| Formula | Space group | System | Functional | Remark | Result |
|---|---|---|---|---|---|
| MoO3 | P63/m | interstitial Li, in equilibrium with the phases into which the crystal would decompose | r2SCAN with HSE06 band edges | further charges may be stable | formation energy with Fermi level at valence band top (charge +1) -2.25 eV; formation energy with Fermi level at valence band top (charge 0) 1.23 eV |
| thallium iron sulfide Tl2Fe3S4 | Ibam, No. 72 | (110) facet, top layer Tl, then 2 S | r²SCAN | - | calculated gap at face 0.00 eV |
| indium gallium zinc oxide | P2/m, No. 10 | Li_Zn–V_Zn complex, an ordered alloy | HSE06 | - | binding energy (positive if they attract) (Li_Zn(-1) + v_Zn(-1) → Li_Zn–v_Zn(-2)) -0.07 eV; binding energy (positive if they attract) (Li_Zn(-1) + v_Zn(-2) → Li_Zn–v_Zn(-3)) -0.77 eV |
| potassium lithium gallium fluoride K2LiGaF6 | Fm-3m, No. 225 | V_F | DD-RSH-CAM | - | transition level above valence band (+1/0) 9.56 eV; transition level below conduction band (+1/0) 3.88 eV; transition level above valence band (0/-1) 9.96 eV; transition level below conduction band (0/-1) 3.49 eV |
| lithium tantalum niobium oxide Li2TaNbO6 | R3, No. 146 | V_O, site 9b at 0.05 0.34 0.78 | DD-RSH-CAM | further charges may be stable | emission width at 300 K (hole capture at charge +1) 0.69 eV |
| fergusonite LaNbO4 | C2/c | (010) surface, ending in 2 O over La | r²SCAN | - | outer atoms move out from slab middle (O) -0.08 Å |
| SiSeS | P21/c, No. 14 | H_i, in the growth that favours it most | r2SCAN+rVV10 with HSE06 band edges | - | formation energy with Fermi level at valence band top (charge +1) 0.04 eV; formation energy with Fermi level at valence band top (charge 0) 2.52 eV; formation energy with Fermi level at valence band top (charge -1) 3.94 eV |
| tantalum(IV) selenide | P-1, No. 2 | - | r2SCAN+rVV10 | - | exfoliation energy 22.7 meV/Å²; exfoliation energy 80 meV/atom; layer ionisation energy 5.25 eV |
| Sr3AlHO4 | I4/mcm | (101) surface, ending in half a plane of HO2 over Sr, O, SrAl, O, Sr, HO2 and Sr, from the bulk band edges | r²SCAN | - | electron affinity 0.13 eV |
| K2ThSeS2 | C2/m, No. 12 | Pr_Th, in the growth that favours it most | r2SCAN+rVV10 with HSE06 band edges | - | formation energy with Fermi level at valence band top (charge +1) 0.65 eV; formation energy with Fermi level at valence band top (charge 0) 0.99 eV; formation energy with Fermi level at valence band top (charge -1) 1.90 eV |
| rubidium strontium thorium sulfide Rb2SrThS4 | P2/m, No. 10 | V_Sr, in the growth that favours it most | r2SCAN+rVV10 with HSE06 band edges | further charges may be stable | formation energy with Fermi level in mid gap 1.95 eV |
| CuZn2AlS4 | I-42m | Mg on Cu's site | r2SCAN with HSE06 band edges | further charges may be stable | transition level above valence band (+1/-1) 2.99 eV; transition level below conduction band (+1/-1) 0.09 eV |
| strontium selenite | P21/m, No. 11 | V_O, site 2e at 0.83 0.25 0.89 | r2SCAN with HSE06 band edges | further charges may be stable | unpaired electrons (charge +2) 0.00; unpaired electrons (charge +1) 1; unpaired electrons (charge 0) 0.00 |
| monoclinic hafnium(IV) oxide | - | N_O–Li_i complex | r²SCAN | - | metastable transition level above valence band (+4/+3) 0.33 eV; metastable transition level above valence band (+2/+1) 0.50 eV; metastable transition level above valence band (+1/0) 0.74 eV; metastable transition level above valence band (0/-1) 4.83 eV |
| scandium(III) molybdate | Pbcn, No. 60 | Mo_Sc, in the growth that favours it most | r2SCAN with HSE06 band edges | further charges may be stable | formation energy with Fermi level at valence band top (charge +3) -6.90 eV; formation energy with Fermi level at valence band top (charge +2) -5.05 eV; formation energy with Fermi level at valence band top (charge +1) -2.58 eV; formation energy with Fermi level at valence band top (charge 0) 0.59 eV |
| spinel Dy2CdS4 | - | (110) facet, top layer half a plane of Dy, then S, from the bulk band edges | r2SCAN+rVV10 | 4f levels left out | electron affinity 4.11 eV |